{"formula": "pentatitanium trisilicide (Ti5Si3)", "sg": "P6_3/mcm", "case": "Cr_i diffusion", "xc": "r²SCAN", "magnetic moment of Cr at the transition state [μB]": 1.44, "defect relaxation volume in the saddle-point configuration [Å³]": 12.3, "shortest Cr-Ti interatomic distance at the saddle point [Å]": 2.27}
{"formula": "ZrB2", "sg": "P6/mmm", "case": "Cr migration by the vacancy mechanism, on Zr's site, paired with a vacancy of Zr", "xc": "RPBE on r²SCAN geometries", "magnetic moment of Cr at the transition state [μB]": 1.53}
{"formula": "dititanium nitride (Ti2N)", "sg": "P4_2/mnm", "case": "Cr_i diffusion", "xc": "r²SCAN", "magnetic moment of Cr at the transition state [μB]": 0.32, "defect relaxation volume in the saddle-point configuration [Å³]": 9.9, "shortest Cr-Ti interatomic distance at the saddle point [Å]": 2.02, "shortest Cr-N interatomic distance at the saddle point [Å]": 2.21}